Simulation summary

- Mg_Cu substitutional defect at the Σ5(310)[001] STGB in fcc Cu, one Mg atom per 0.20 nm² of boundary, pulled along its normal at 0 K with the lateral lattice held, 40-site bicrystal 3.6 Å across at its narrowest with boundaries 12 Å apart, strain counted from the clean bicrystal's length, tension positive: r2SCAN normal stress σn (ε = 0%) -2.2 GPa, normal stress σn (ε = 3%) 3.2 GPa, normal stress σn (ε = 6%) 7.3 GPa, normal stress σn (ε = 9%) 11.0 GPa, normal stress σn (ε = 12%) 13.7 GPa, normal stress σn (ε = 15%) 15.3 GPa